## O hopping along Si⁰-Si³⁺-O at a Si(110)/SiO2 interface, model H (entry 52: Si-Si 2.31 Å, Si-O-Si 146°) at +1.0% strain
r2SCAN (CP2K, relaxed) results
E_f (relative to the atom in c-Si): -1.26 eV
E_final − E_initial for the jump: 5.18 eV

## Ga for Si in plane 1 (site 1, with 1 Ge and 3 Si as neighbours) at a contact of amorphous Ti0.33(Si,Ge)0.67 on Si0.5Ge0.5, sample 3
HSE06 + spin-orbit coupling results
energy of segregation from the bulk: -0.439 eV
change in n-type Schottky barrier height: 0.410 eV

## insertion CHCl + H3Si–SiF3 → H3Si–CHCl–SiF3
OrbMol (a learned potential, on PBE0 structures) results
insertion barrier height: -21.56 kJ mol⁻¹
overall reaction energy: -404.79 kJ mol⁻¹
singlet–triplet gap of the inserting species: 23.38 kJ mol⁻¹

## oxygen on Nb(110), after 300 L of O2 at 600 K
kinetic Monte Carlo on r2SCAN (our DFT code) results
O* coverage: 0.99 ML

## Ru (10-12) GB with one vacancy at the open site and one at the compressed site
PET-MAD (a learned potential) results
segregation energy per defect: -2.26 eV
grain boundary energy per unit area: 0.737 J/m^2
grain boundary expansion: 0.0836 Å

## O2 on O/Ir(111) (3/8 ML O*, remote from the pair)
r2SCAN (VASP) results
activation energy for O2 dissociation: 0.00 eV
O2 adsorption energy (dissociative): -2.19 eV
electron work function prior to the arrival of O2: 6.06 eV

## Si jump via Si(0)–Sn_Si–O, with Sn at the Si(III) position, in (110) Si/SiO2 interface model D (entry no. 7: r_Si–Si = 2.23 Å, θ_Si–O–Si = 127°)
HSE results
E_f (relative to the atom in c-Si): 0.969 eV
E_final − E_initial for the jump: 1.48 eV
diffusion barrier: 2.55 eV

## O/Ag(111) (ε = +5%)
r2SCAN (VASP, free layers: 2, k points: 12, layers: 4) results
adsorption energy of atomic oxygen at 1/4 monolayer coverage: -0.758 eV
Φ(1/4 ML) − Φ(clean): 1 eV

## a Σ3 twist (110) grain boundary in Cu, second form
PET-MAD (a learned potential) results
grain boundary energy per unit area: 0.793 J/m^2
grain boundary expansion: 0.154 Å

## in-film In-on-Si substitution with 4 Ti and 3 Si neighbours at the a-Ti0.50Si0.50-on-Si contact (site 10, wide sample 10)
a tunnelling model on HSE06 + spin-orbit coupling (our DFT code) results
log base 10 of the area-specific contact resistance in Ω cm²: -8.48

## oxygen on a monolayer of Tc on Pt(111) at +2.4% strain
HSE06 (VASP) results
adsorption energy of atomic oxygen at 1/4 monolayer coverage: -4.16 eV
O adsorption energy (θ = 1/4 → 1/2 ML): -3.38 eV
energy of adsorption of additional oxygen from 1/2 up to 1 monolayer coverage: -2.92 eV
Φ(1/4 ML) − Φ(clean): -0.34 eV

## a (11-23) grain boundary in Ru with S in hole 2 and its roomy atom taken out
LDA (CP2K, on a learned potential's structure) results
specific GB resistivity γ: 0.8828 fΩ m²